First-principles data

Cu3PtTa2 (#166)
functional: optB88-vdW
remark: doubtful: it includes the strain energy of another functional's geometry
E_f: -0.03 eV per atom